First-principles data

- gas-phase reaction Ir(iPr-amd)(CO)2 + NH3 → Ir(NH2)(CO)2 + HiPr-amd, iPr-amd: N,N'-diisopropylacetamidinato: transition-state theory on ωB97M-V//PBE0-D3(BJ) (remark: not checked against measurements; the saddle lies below the separated products; the barrier from the reactants' complex may be much higher) log10 of the rate per molecule in s⁻¹ under 100 Pa of the co-reactant (400 °C) -1.2
- the gas-phase reaction Ru(Me-amd)2 + H2O → Ru(OH)(Me-amd) + HMe-amd, Me-amd: N,N'-dimethylacetamidinato: transition-state theory on ωB97M-V//PBE0-D3(BJ) (remark: not checked against measurements; the saddle lies below the separated products; the barrier from the reactants' complex may be much higher) log10 of the rate per molecule in s⁻¹ under 100 Pa of the co-reactant (300 °C) -1.7, log10 of the rate per molecule in s⁻¹ under 100 Pa of the co-reactant (400 °C) 0.0
- gas-phase reaction MoOBr4 + NH3 → MoOBr3(NH2) + HBr: transition-state theory on CCSD(T)//ωB97M-V (remark: not checked against measurements; the barrier from the reactants' complex may be much higher) log10 of the rate per molecule in s⁻¹ under 100 Pa of the co-reactant (300 °C) -2.6, log10 of the rate per molecule in s⁻¹ under 100 Pa of the co-reactant (400 °C) -1.9
- the gas-phase reaction MoCl4(NCMe)2 + H2 → MoHCl3(NCMe)2 + HCl, NCMe: acetonitrile: transition-state theory on r2SCAN-D4//PBE0-D3(BJ) (remark: not checked against measurements; oxidative addition wasn't searched) log10 of the rate per molecule in s⁻¹ under 100 Pa of the co-reactant (200 °C) -10.0, log10 of the rate per molecule in s⁻¹ under 100 Pa of the co-reactant (300 °C) -7.5, log10 of the rate per molecule in s⁻¹ under 100 Pa of the co-reactant (400 °C) -5.8
- gas-phase reaction Ca(dmap)2 + H2O → Ca(OH)(dmap) + Hdmap, dmap: 1-dimethylamino-2-propoxo: transition-state theory on CCSD(T)//PBE0-D3(BJ) (remark: not checked against measurements; the saddle lies below the separated products; the reactants first form a complex; the barrier from the reactants' complex may be much higher) log10 of the rate per molecule in s⁻¹ under 100 Pa of the co-reactant (200 °C) 2.9